First-principles data

Compound; Space group; Case; Method; Remark; Result
zinc-blende BP; No. 216; Al substituting for B (Al_B), neutral charge state, defect density 1×10²⁰ cm⁻³; HSE06 (partly with r2SCAN force constants) + T-matrix and Boltzmann transport; the same calculation in r2SCAN missed its lab check; "mean phonon-defect scattering rate (1.5 THz) 0.050 ns⁻¹; mean phonon-defect scattering rate (2 THz) 0.17 ns⁻¹; mean phonon-defect scattering rate (3 THz) 0.98 ns⁻¹; mean phonon-defect scattering rate (4 THz) 4.4 ns⁻¹; mean phonon-defect scattering rate (6 THz) 200 ns⁻¹; mean phonon-defect scattering rate (8 THz) 140 ns⁻¹"
monoclinic HfO2; P21/c; Sn on Hf's site, charge -2, no free-carrier scattering, 1e20 defects/cm³; HSE06 (partly with r2SCAN force constants) + T-matrix and Boltzmann transport; "the same calculation in r2SCAN missed its lab check on dopants that give free carriers; the defect's scattering is probably a little low; the host's anharmonic force constants fit less well than usual"; "mean phonon-defect scattering rate (1.5 THz) 5.2 ns⁻¹; mean phonon-defect scattering rate (2 THz) 17 ns⁻¹; mean phonon-defect scattering rate (3 THz) 52 ns⁻¹; mean phonon-defect scattering rate (4 THz) 64 ns⁻¹; mean phonon-defect scattering rate (6 THz) 80 ns⁻¹; mean phonon-defect scattering rate (8 THz) 130 ns⁻¹"
beta-Ga2O3; C2/m; vacancy on Ga's site, tetrahedral Ga site, charge -3, no free-carrier scattering, 1e20 defects/cm³; HSE06 (partly with r2SCAN force constants) + T-matrix and Boltzmann transport; "the same calculation in r2SCAN missed its lab check on dopants that give free carriers; the defect's scattering is probably a little low; the change in the bonds probably reaches beyond the atoms calculated; a lower structure may have been missed; this charge state may not be the stable one"; "mean phonon-defect scattering rate (1.5 THz) 8.0 ns⁻¹; mean phonon-defect scattering rate (2 THz) 28 ns⁻¹; mean phonon-defect scattering rate (3 THz) 140 ns⁻¹; mean phonon-defect scattering rate (4 THz) 160 ns⁻¹; mean phonon-defect scattering rate (6 THz) 130 ns⁻¹"
MgO; Fm-3m; interstitial F, charge -1, no free-carrier scattering, 1e20 defects/cm³; r2SCAN + T-matrix and Boltzmann transport; "this method missed its lab check on dopants that give free carriers; the defect's scattering is probably a little low"; "mean phonon-defect scattering rate (2 THz) 540 ns⁻¹; mean phonon-defect scattering rate (3 THz) 600 ns⁻¹; mean phonon-defect scattering rate (4 THz) 480 ns⁻¹; mean phonon-defect scattering rate (6 THz) 330 ns⁻¹; mean phonon-defect scattering rate (8 THz) 160 ns⁻¹; mean phonon-defect scattering rate (12 THz) 210 ns⁻¹"
3C-SiC; -; Be substituting for C (Be_C), charge state +4, off-site Be (interstitial–vacancy-like), free-carrier scattering neglected, defect concentration 1×10²⁰ cm⁻³; r2SCAN + T-matrix and Boltzmann transport; "this method missed its lab check on dopants that give free carriers; the defect's scattering is probably a little low"; "mean phonon-defect scattering rate (2 THz) 0.31 ns⁻¹; mean phonon-defect scattering rate (3 THz) 2.0 ns⁻¹; mean phonon-defect scattering rate (4 THz) 9.3 ns⁻¹; mean phonon-defect scattering rate (6 THz) 250 ns⁻¹; mean phonon-defect scattering rate (8 THz) 160 ns⁻¹; mean phonon-defect scattering rate (12 THz) 140 ns⁻¹"
cubic InAs; No. 216; F substituting for As (F_As), 1E20 defects/cm3 of charge +2, F relaxes away from the ideal site, phonon scattering by carriers not included; PBEsol (partly with r2SCAN force constants) + T-matrix and Boltzmann transport; "the same calculation in r2SCAN missed its lab check on dopants that give free carriers; the defect's scattering is probably a little low; the host's gap nearly or wholly closes in this functional; rough, as a distortion around the defect is nearly unstable"; "mean phonon-defect scattering rate (0.5 THz) 1.5 ns⁻¹; mean phonon-defect scattering rate (1 THz) 73 ns⁻¹; mean phonon-defect scattering rate (1.5 THz) 74 ns⁻¹; mean phonon-defect scattering rate (2 THz) 75 ns⁻¹"
GaInZnO₄; No. 160; Mg substituting for Ga (Mg_Ga), ordered cell, defect charge -1, defect density 1e20 cm⁻³, scattering by free carriers not included; HSE06 (partly with r2SCAN force constants) + T-matrix and Boltzmann transport; "the same calculation in r2SCAN missed its lab check on dopants that give free carriers; the defect's scattering is probably a little low; the real, disordered material conducts heat much less well"; "mean phonon-defect scattering rate (0.5 THz) 0.0055 ns⁻¹; mean phonon-defect scattering rate (1 THz) 0.079 ns⁻¹; mean phonon-defect scattering rate (1.5 THz) 0.36 ns⁻¹; mean phonon-defect scattering rate (2 THz) 1.1 ns⁻¹; mean phonon-defect scattering rate (3 THz) 22 ns⁻¹; mean phonon-defect scattering rate (4 THz) 11 ns⁻¹"
α-Ge; -; substitutional Ru dopant (Ru_Ge), neutral charge state, defect density 1×10²⁰ cm⁻³; HSE06 (partly with r2SCAN force constants) + T-matrix and Boltzmann transport; "the same calculation in r2SCAN missed its lab check; from a small supercell, whose images affect the defect strongly"; "mean phonon-defect scattering rate (0.5 THz) 0.0099 ns⁻¹; mean phonon-defect scattering rate (1 THz) 0.20 ns⁻¹; mean phonon-defect scattering rate (1.5 THz) 1.8 ns⁻¹; mean phonon-defect scattering rate (2 THz) 42 ns⁻¹; mean phonon-defect scattering rate (3 THz) 47 ns⁻¹; mean phonon-defect scattering rate (4 THz) 13 ns⁻¹"